| formula | space group | system | theory | remark | surface energy [J/m²] |
|---|---|---|---|---|---|
| LaSi₂ | #191 | (101̄1) slab | r2SCAN+rVV10 | - | 0.88 |
| Zn₃Re₄Si₅O₆N₁₀ | #160 | (112̄0) slab | DFT-PBEsol | - | 2.16 |
| HoPdGa₂ | #63 | (010) slab | DFT-r2SCAN | - | 1.27 |
| ScSnO₂ | #166 | (011̄8) slab | DFT-r2SCAN | - | 0.73 |
| Al₃₉AsP₄₀ | #8 | (112̄) slab | DFT-r2SCAN | - | 0.89 |
| Zn₄InAsSe₄ | #1 | (203) slab | r2SCAN+rVV10 | - | 0.58 |
| Zr₃InN | #63 | (011) slab | r2SCAN+rVV10 | - | 1.95 |
| Al₂WO₆ | #60 | (021) slab | DFT-r2SCAN | - | 1.26 |
| Zr3Ti2Si3 | Fmm2 | (001) surface | DFT-r2SCAN | - | 1.79 |
| ZrTiTc | #156 | (0001) slab | DFT-PBEsol | - | 1.97 |
| Ni3TeO6 | R3 | (0001) surface | r2SCAN+U | - | 0.99 |
| LiScO₂ | #166 | (101̄7) slab | DFT-r2SCAN | - | 0.99 |
| BaLaScRuSiO₃ | #129 | (001) slab | DFT-PBEsol | - | 0.60 |
| FeReO₅ | #15 | (010) slab | r2SCAN+U+rVV10 | - | 0.32 |
| B5O3N3 | P-62m | (10-13) surface | DFT-r2SCAN | - | 1.55 |
| Hf3Ge | I-4 | (112) surface | DFT-r2SCAN | - | 2.04 |
| Ge4Te3Se | R3m | (10-14) surface | r2SCAN+rVV10 | - | 0.36 |
| MnSn₃O₈ | #65 | (112) slab | r2SCAN+rVV10 | - | 1.87 |
| Ca₁₂Ga₈Al₃Si₁₂AsN₃₆ | #1 | (100) slab | DFT-r2SCAN | - | 1.71 |
| Ag₁₅Cd₄O₂₀ | #83 | (110) slab | DFT-r2SCAN | - | 0.49 |
| cubic BP | - | (331) slab | DFT-r2SCAN | may be polar | 2.42 |
| NaHfTi₂N₄ | #160 | (011̄8) slab | DFT-r2SCAN | - | 1.12 |
| MgBeSi₂As₄ | #82 | (110) slab | DFT-r2SCAN | - | 0.79 |
| Zn8Ga4TaSb3N16 | P1 | (210) surface | DFT-r2SCAN | may be polar | 1.39 |
| CsSc6S9 | P-31m | (0001) surface | r2SCAN+rVV10 | - | 0.24 |
| LaPtP | #187 | (101̄1) slab | DFT-r2SCAN | - | 1.03 |
| LaIr₂Al₉ | #191 | (303̄1) slab | DFT-r2SCAN | - | 1.27 |
| Ni₆Zn₂C | #123 | (100) slab | DFT-r2SCAN | - | 1.99 |
| monoclinic TlInS₂ | - | (001) slab | r2SCAN+rVV10 | - | 0.27 |
| GaS | #160 | (112̄0) slab | DFT-r2SCAN | - | 0.81 |
| KLa₄P₃Te₂ | #166 | (101̄7) slab | DFT-r2SCAN | - | 0.57 |
| Ti₉GeAs₈ | #187 | (213̄0) slab | r2SCAN+rVV10 | - | 1.73 |